formula & space group & case & method & result \\
\hline
stannite CdCu$_{2}$GeSe$_{4}$ & #121 & - & DFT-r2SCAN & total magnetic moment per atom 0.00 μB per atom \\
CoZn$_{2}$S$_{3}$ & #119 & - & DFT-HSE06 & computed bandgap energy 3.34 eV \\
Be2SeS & I-42d & temperature: 300 & DFT-r2SCAN & κ$_{L}$ along the highest-κ direction at room temperature (r2SCAN, BTE) 60.96 W/(m·K); isotropic average of the lattice thermal conductivity tensor at room temperature without isotopic disorder (phonon Boltzmann equation, r2SCAN meta-GGA) 66.53 W/(m·K); fractional four-phonon contribution to the inverse lifetime of heat-carrying phonons at room temperature from Boltzmann transport theory at the r2SCAN level 3.5 %; cutoff MFP giving half of the total lattice thermal conductivity at room temperature by the BTE with the r2SCAN meta-GGA 305.6 nm; κ$_{lat}$ along the a axis at room temperature from the phonon Boltzmann equation in r2SCAN 52.37 W/(m·K); b-axis κ$_{l}$ at room temperature obtained by solving the BTE with the r²SCAN functional 52.37 W/(m·K) \\
Nb$_{2}$Ta$_{2}$CaSrO$_{12}$ & #147 & - & r2SCANh & electronic part of the relative permittivity (ε$_{el}$) 3.81; min. optical phonon freq. (Γ point) 64 cm^-1; maximum zone-center phonon frequency with LO-TO splitting 801 cm^-1 \\
ScGeSbTe$_{4}$ & #62 & temperature: 900, bands: hse06, carriers: holes, doping: 19 & r2SCAN's bands fitted to HSE06's (with spin-orbit coupling) & input bandgap (HSE06+SOC) 0.59 eV \\
MoSiSe$_{4}$ & #164 & - & vdW-DF-cx & average volume per atom 20.7 Å3/atom \\
Y4BiSe3 & Pm-3m & - & r2SCAN+rVV10 & average volume per atom 25.7 Å3/atom \\
AlY$_{2}$TeSeBr$_{5}$ & #5 & - & DFT-HSE06 & computed bandgap energy 3.49 eV \\
ScAsS$_{3}$ & #11 & - & DFT-r2SCAN & E$_{form}$ -1.13 eV atom⁻¹ \\
Sb$_{2}$Se$_{5}$ & #4 & - & r2SCAN+rVV10 & average volume per atom 28.9 Å3/atom \\
AlLiP$_{2}$S$_{6}$ & #163 & - & r2SCAN+rVV10, Reuss's bound at 300 K & Reuss bulk modulus K$_{R}$ at room temperature (r2SCAN) 20.9 GPa \\
ReCuO$_{4}$ & #63 & - & r2SCAN+U & G-modulus 15 GPa; Young's modulus 39 GPa \\
Ga$_{2}$In$_{2}$ZnO$_{7}$ & #186 & - & DFT-PBEsol & bulk modulus B$_{0}$ 177 GPa \\
RuSi3B4C3 & P3m1 & (01-12) surface & DFT-r2SCAN & surface formation energy 2.70 J m⁻² \\
Os$_{2}$IrTe$_{6}$ & #62 & - & DFT-r2SCAN & total magnetic moment per atom 0.00 μB per atom \\
cubic Dy₃PbB & Pm3̄m & - & DFT-r2SCAN & E$_{form}$ -0.55 eV atom⁻¹ \\
CoMn$_{3}$B$_{4}$ & #38 & - & DFT-PBEsol & mean spin polarization of the phonon-limited electrical conductivity 44 %; maximum spin polarization of the phonon-limited current over all directions 65 %; absolute value of the average spin polarisation of the phonon-limited current 44 %; lowest principal resistivity ρ$_{min}$ at room temperature (phonon scattering only) 36.12 uOhm cm \\
BaTeO$_{3}$ & #161 & - & DFT-r2SCAN & E$_{form}$ -2.05 eV atom⁻¹ \\
BeHf$_{3}$B$_{4}$C & #187 & - & phonons alone in r2SCAN, at 300 K & r2SCAN electron mean free path at room temperature 37.3 nm \\
W$_{3}$Nb$_{2}$Ti$_{2}$Si$_{4}$N$_{13}$ & #156 & wavelength: 555, thickness: 200 & DFT-PBEsol & absolute reflectance anisotropy between polarizations at 555 nm 1 points \\
TaSiAs & #129 & spin-orbit: if heavy & the bands' velocities (r2SCAN, with PBEsol's spin-orbit correction) & Drude plasma frequency calculated with r2SCAN 2.23 eV \\
rhombohedral Na₂ScIn₃Te₆ & R3̄m & - & r2SCAN+rVV10 & G-modulus 22 GPa; Young's modulus 56 GPa \\
Y$_{4}$As$_{3}$Se & #221 & - & DFT-r2SCAN & average volume per atom 24.4 Å3/atom \\
WMoO6 & R3 & - & DFT-r2SCAN & E$_{form}$ -2.18 eV atom⁻¹ \\